Simulation summary

- amorphous Ga-Zn-O with Ga:Zn = 5:1, O atom (of a hydroxyl; neighbours Ga at 1.92 Å (which has 4 O), Ga at 1.95 Å (5 O); H at 0.993 Å; 0.99 Å from the defect) at interstitial H (charge +1; as a hydroxyl; nearest metals Ga at 2.3 Å, Ga at 2.4 Å, Ga at 2.7 Å, Ga at 2.9 Å and Ga at 3.0 Å): HSE06 on r²SCAN geometries (remark: such values missed their lab check; a learned potential made the glass) nuclear quadrupole coupling constant C_Q of ¹⁷O 6.03 MHz, quadrupolar asymmetry parameter ηQ 0.40
- a-Al2O3 (7.2 OH/nm²), O atom (bonded to H and P; donating an H bond to O) of intact adsorbed BuPO3H2, surface coverage 0.45 nm⁻²: PBEsol ΔSCF on r²SCAN+rVV10 geometries (remark: its lab check passed, but had no case like this; one small patch, and a learned potential made the glass; the surface is metastable, as it has a lower form) O 1s BE (vs. E_vac of the adsorbate-free surface, one-point calibration to experiment) 537.95 eV, O 1s binding energy shift relative to the substrate peak 1.91 eV
- the aqueous cleavage of the Ga-As bond of Ga(OH)2(H2O)-AsH2 (a cluster model of GaAs) by acid hydrolysis with H3O⁺, 4 further explicit waters, etchant at 1 mol/L, hydrolysis: PBE0-D3(BJ)/SMD//B3LYP-D4 (remark: this method missed its lab check; includes the metal's uptake of water; the metal may hold too few waters) free energy of the product complex with respect to the isolated reactants at 25 °C 2.9 kJ mol⁻¹
- amorphous oxide with a metal composition of In:Ga:Zn = 3:1:2, O atom (bonded to 2 In and 2 Zn; 4.00 Å from the defect) at two interstitial H from a split H2 (charge 0; as one H on metal and a hydroxyl; the metals nearest to either H are Zn at 1.6 Å, Zn at 1.9 Å, Ga at 2.3 Å, Zn at 2.5 Å and In at 2.7 Å): r²SCAN (remark: such values missed their lab check; a learned potential made the glass; includes a lasting rearrangement of the glass) nuclear quadrupole coupling constant C_Q of ¹⁷O 2.09 MHz, quadrupolar asymmetry parameter ηQ 0.17
- Nb4N3 in I4/mmm, interstitial Ti: optB86b-vdW on r²SCAN geometries (remark: not checked against measurements) Ti defect formation energy (reference: elemental bulk Ti) 5.32 eV
- W(CH3)3F3 + Al(CH3)3 → W(CH3)4F2 + Al(CH3)2F ligand-exchange transition state in the gas phase, elementary reaction 1 of 2 in the spin-singlet route: ωB97X-D3(BJ) r(Al–F) for the bond made in the reaction 1.88 Å, MBO(Al–F) for the bond formed during the reaction 0.44
- amorphous Zr2Al2O7 with one added Ag atom, average of the lowest-energy sites of the cells: r²SCAN+rVV10 on r²SCAN geometries (remark: not checked against measurements; a learned potential made the glass; charge or spin leaves the guest in some cells) E(-/+) - E_VBM 3.33 eV
- amorphous In2O3, In atom (bonded to 6 O; to 5 O without the defect; 2.98 Å from the defect) at interstitial H (charge -1; as a hydroxyl; nearest metals In at 2.3 Å, In at 2.6 Å, In at 2.7 Å, In at 2.9 Å and In at 3.0 Å): LAK on r²SCAN geometries (remark: such values missed their lab check, which had only other elements; a learned potential made the glass; metals trap two of the electrons, and in HSE06 such forms are almost never as stable as charge +1; includes a lasting rearrangement of the glass; the sign means little, as η is near 1) C_Q(¹¹⁵In) -138 MHz
- Al3Ta in I4/mmm, No. 139, D0₂₂, (001)[110] shear, other stress components relaxed: r²SCAN lowest vibrational frequency of a small supercell strained 14% in shear (rigid translations removed, imaginary shown as negative) 2.59 THz, lowest vibrational frequency of a small supercell strained 17.5% in shear (rigid translations removed, imaginary shown as negative) 1.99 THz
- gaseous Te(SMe)2, name: bis(methanethiolato)tellurium: binary-encounter-Bethe (BEB) theory on G0W0 levels//ωB97X-D3(BJ) (remark: not checked against measurements) energy of the electron-impact ionisation cross-section maximum 60 eV
- gaseous HfI4, name: hafnium tetraiodide: binary-encounter-Bethe (BEB) theory on G0W0 levels//ωB97X-D3(BJ) (remark: not checked against measurements) total electron ionization (EI) cross-section maximum 26.3 Å², energy of the electron-impact ionisation cross-section maximum 54 eV
- Co(CO)4 adsorbed on the Si-precovered (13.7 nm⁻²), Co/Si-terminated (100) surface of CoSi, slab cell with a surface area of 1.17 nm²: rev-vdW-DF2 (remark: the surface itself rearranges) Bader charge on the adsorbate (net) -2.28 e, work function shift upon adsorption 0.32 eV, highest harmonic vibrational frequency of the adsorbate 2042 cm^-1
- gas-phase ligand exchange PtH(CH3)2Cp + AlH3 → PtH2(CH3)Cp + AlH2(CH3): ωB97M-V//ωB97X-D3(BJ) Eckart tunnelling correction κ for the highest-energy TS at 100 °C 1.1, Eckart tunnelling correction κ for the highest-energy TS at 200 °C 1, Eckart tunnelling correction κ for the highest-energy TS at 300 °C 1, Eckart tunnelling correction κ for the highest-energy TS at 400 °C 1
- the reaction AlH2(EtCp)* → AlH(EtCp)* + H* on Al/Ru-terminated RuAl(110): RPBE//rev-vdW-DF2 (remark: an adsorbate's ring lies on the surface, and has nearly left its metal; the top lies below the separated reactants or products) activation energy from the adsorbed reactant 0.06 eV
- C54-type TiSi2(001), clean and reconstructed, after Br adsorption at 7.7 nm⁻², 1.57 nm² slab cell: r²SCAN+rVV10 (remark: a rebuilt layer, which a real surface needn't reach) initial mean Bader charge of surface Ti later bonded to 1 added Br 1.23 e, q_Ti from Bader analysis, averaged over surface Ti with 1 bonded added Br, after modification 1.37 e, bond distance before modification, averaged over the intact back bonds to the Si and Ti neighbors of surface Ti that goes on to bind 1 added Br 2.632 Å, mean bond length of the unbroken Ti–Si and Ti–Ti backbonds after surface modification (surface Ti bound to 1 of the added Br atoms) 2.733 Å
- wurtzite GaN with Be on 4.17% of the cation sites and Hf on 4.17% of the cation sites, stress-free, one quasi-random Ga44Be2Hf2N48 cell, uniform polarization reversal through the layered hexagonal structure: r²SCAN (remark: the same calculation in r2SCAN+rVV10 missed its lab check; real films switch at far lower fields) intrinsic switching field from the maximum slope of the energy path, forward 33.4 MV/cm, backward-switching intrinsic Ec, from the steepest gradient of the energy–polarization path 33.4 MV/cm